First-principles data

Crystal & Space group & Method & Theoretical density [g/cm3] & Mean distance to the closest neighbouring atom [Å] & Lattice parameter a [Å] & Lattice parameter c [Å] & Average of the 4 shortest interatomic distances from the N site [Å] \\
\hline
GaAlNSb & P3m1, no. 156 & PBEsol & 5.387 & 2.111 & 3.125 & 8.474 & 1.926 \\